RPBE//rev-vdW-DF2 gives the elementary step BF3* + * → BF2* + F* on Ir(100) (remark: not checked against measurements) a ΔE_rxn (species adsorbed separately) of 0.78 eV.